First-principles data

1. MoBr$_{4}$ on the Si-terminated (110) surface of Mo$_{3}$Si precovered with 5.9 I/nm², 1.35 nm² surface supercell: rev-vdW-DF2 (remark: an adsorbed state may be short-lived) longest Mo-Br bond length within the adsorbate 2.39 Å